Formula; Space group; System; Method; Remark; Electron effective mass m* [m_0]
GaAl2BN4; Amm2, orthorhombic; -; PBE+D3(BJ); -; 0.34
ordered Hf0.75Ti0.25S2; P2/m, monoclinic; -; DFT (r2SCAN); doubtful; 0.66
MgSnO2; P4mm; -; PBE+D3(BJ); -; 0.51
Ga2AlPAs2; C2, monoclinic; -; DFT (PBEsol); -; 0.09
GaAl2B3N6; P-6m2; -; r²SCAN+D3(BJ); -; 0.87
PbSnSSe; Amm2, orthorhombic; -; rev-vdW-DF2; doubtful; 0.21
ordered Sn0.5Ge0.5S2; P-3m1, trigonal; -; rev-vdW-DF2; -; 0.39
ordered NaTa0.5Nb0.5O3; P4/mmm, tetragonal; -; DFT (PBE); doubtful; 0.41
NaCu7O4; C2/m, monoclinic; -; PBE+D4; -; 1.54
AuP2SbSe6; C2, monoclinic; -; DFT-LDA; doubtful; 0.69
BaCa2Sb2; P-3m1, trigonal; -; RPBE; -; 0.52
NaLaHfZrO6; F-43m, cubic; using the NaLaHfTiO6 cell parameters; DFT (r2SCAN); doubtful; 2.00
monoclinic Na2CO3; -; ε_[001] = +3%, uniaxial; DFT (PBEsol); -; 0.61
ordered Sc0.8In0.2N; R-3m, rhombohedral; biaxially strained by +2% in the (0001) plane; DFT-LDA; -; 0.38
Cs2PbSnCl6; P4/m, tetragonal; -3% strain along [110], no Poisson relaxation; DFT (PBE); -; 0.26
ordered Mg0.5Zn0.5Cl2; P2/m, monoclinic; -; PBEsol+D3; -; 0.43